Calculated properties

amorphous In-Ga-Zn-O (In:Ga:Zn = 3:2:1), hydroxyl's O at interstitial H (charge +1) by HSE06 on r2SCAN geometries (remark: such values missed their lab check; a learned potential made the glass; some sites include a lasting rearrangement of the glass) → mean magnitude of the ¹⁷O quadrupolar coupling constant C_Q over the 8 sites coordinated by 2 In and 1 Ga 5.18 MHz, mean magnitude of the ¹⁷O quadrupolar coupling constant C_Q over the 4 sites coordinated by 2 In and 1 Zn 5.16 MHz, mean magnitude of the ¹⁷O quadrupolar coupling constant C_Q over the 5 sites coordinated by 1 In and 1 Ga 6.03 MHz
amorphous In-Zn mixed oxide with a molar In-to-Zn ratio of 1:1, O atom (of those within 4 Å) whose 1s level changes most at interstitial H (charge -1) by LAK on r2SCAN geometries (remark: such values missed their lab check; a learned potential made the glass; some sites may ionize in a larger cell; some sites aren't minima in HSE06; some sites include a lasting rearrangement of the glass; most sites probably have a lower form) → unsigned ¹⁷O QCC (C_Q), avg. of 29 sites 3.34 MHz, smallest absolute ¹⁷O quadrupole coupling constant C_Q among 29 sites 1.38 MHz, highest absolute value of C_Q(¹⁷O) across 29 sites 5.65 MHz, variability (1 SD) in the magnitude of the ¹⁷O QCC (C_Q) across 29 sites 1.15 MHz, mean magnitude of the ¹⁷O quadrupolar coupling constant C_Q over the 4 sites coordinated by 2 In and 1 Zn 4.67 MHz, mean magnitude of the ¹⁷O quadrupolar coupling constant C_Q over the 5 sites coordinated by 2 In and 2 Zn 2.70 MHz
amorphous In-Ga oxide (In:Ga = 1:5), O atom (of those within 4 Å) whose 1s level changes most at an O vacancy (charge 0) by HSE06 on r2SCAN geometries (remark: such values missed their lab check; a learned potential made the glass; some sites include a lasting rearrangement of the glass) → mean magnitude of the ¹⁷O quadrupolar coupling constant C_Q over the 11 sites coordinated by 1 In and 2 Ga 5.05 MHz
low-density non-crystalline InGaZnO4 (mass density 5.53 g/cm³), O atom (of those within 4 Å) whose 1s level changes most at an O vacancy holding one H (charge -1; with two electrons trapped on metals) by HSE06 on r2SCAN geometries (remark: such values missed their lab check; a learned potential made the glass; some sites may ionize in a larger cell; some sites aren't minima in HSE06; some sites include a lasting rearrangement of the glass; most sites are probably less stable than at charge +1) → unsigned ¹⁷O QCC (C_Q), avg. of 29 sites 4.19 MHz, smallest absolute ¹⁷O quadrupole coupling constant C_Q among 29 sites 1.80 MHz, highest absolute value of C_Q(¹⁷O) across 29 sites 6.22 MHz, variability (1 SD) in the magnitude of the ¹⁷O QCC (C_Q) across 29 sites 1.46 MHz, mean magnitude of the ¹⁷O quadrupolar coupling constant C_Q over the 3 sites coordinated by 2 In and 2 Zn 2.76 MHz
amorphous In-Ga-Zn oxide (In:Ga:Zn = 10:1:1), O atom (of those within 4 Å) whose 1s level changes most at an O vacancy (charge 0) by HSE06 on r2SCAN geometries (remark: such values missed their lab check; a learned potential made the glass; some sites may ionize in a larger cell; some sites aren't minima in HSE06; some sites include a lasting rearrangement of the glass) → unsigned ¹⁷O QCC (C_Q), avg. of 26 sites 3.79 MHz, smallest absolute ¹⁷O quadrupole coupling constant C_Q among 26 sites 1.13 MHz, highest absolute value of C_Q(¹⁷O) across 26 sites 6.26 MHz, variability (1 SD) in the magnitude of the ¹⁷O QCC (C_Q) across 26 sites 1.56 MHz, mean magnitude of the ¹⁷O quadrupolar coupling constant C_Q over the 4 sites coordinated by 2 In and 1 Ga 5.00 MHz, magnitude of the ¹⁷O quadrupole coupling constant C_Q (e²qQ/h), mean of 6 sites bonded to 3 In 5.44 MHz
amorphous In-Ga-Zn-O (In:Ga:Zn = 2:1:2), O atom (of those within 4 Å) whose 1s level changes most at an O vacancy (charge 0) by r2SCAN (remark: such values missed their lab check; a learned potential made the glass; some sites may ionize in a larger cell; some sites include a lasting rearrangement of the glass) → unsigned ¹⁷O QCC (C_Q), avg. of 27 sites 3.54 MHz, smallest absolute ¹⁷O quadrupole coupling constant C_Q among 27 sites 0.67 MHz, highest absolute value of C_Q(¹⁷O) across 27 sites 5.44 MHz, variability (1 SD) in the magnitude of the ¹⁷O QCC (C_Q) across 27 sites 1.29 MHz, ¹⁷O NQCC magnitude abs(C_Q), averaged over the 5 sites where it is bonded to 2 In, 1 Ga and 1 Zn 2.38 MHz
amorphous In-Ga-Zn-O (In:Ga:Zn = 1:1:2), O atom (of those within 4 Å) whose 1s level changes most at an O vacancy (charge +2) by LAK on r2SCAN geometries (remark: such values missed their lab check; a learned potential made the glass; some sites aren't minima in HSE06; most sites include a lasting rearrangement of the glass) → unsigned ¹⁷O QCC (C_Q), avg. of 35 sites 3.17 MHz, smallest absolute ¹⁷O quadrupole coupling constant C_Q among 35 sites 1.43 MHz, highest absolute value of C_Q(¹⁷O) across 35 sites 6.03 MHz, variability (1 SD) in the magnitude of the ¹⁷O QCC (C_Q) across 35 sites 1.17 MHz, mean magnitude of the ¹⁷O quadrupolar coupling constant C_Q over the 3 sites coordinated by 1 Ga and 2 Zn 4.19 MHz, mean magnitude of the ¹⁷O quadrupolar coupling constant C_Q over the 5 sites coordinated by 1 Ga and 3 Zn 2.48 MHz
amorphous In-Ga-Zn oxide (In:Ga:Zn = 1:1:4), O atom (of those within 4 Å) whose 1s level changes most at an O vacancy (charge 0) by LAK on r2SCAN geometries (remark: such values missed their lab check; a learned potential made the glass; some sites may ionize in a larger cell; some sites include a lasting rearrangement of the glass) → ¹⁷O NQCC magnitude abs(C_Q), averaged over the 3 sites where it is bonded to 1 In, 1 Ga and 2 Zn 2.56 MHz, magnitude of the ¹⁷O quadrupole coupling constant C_Q (e²qQ/h), mean of 5 sites bonded to 4 Zn 1.83 MHz